DFT results

Crystal & Symmetry & System & Method & Density of states within about 0.2 eV of the Fermi energy [states/eV per atom] \\
\hline
rhombohedral Ga2STe2 & R-3m & using the Sb2STe2 cell parameters & vdW-DF2 & 0.849 \\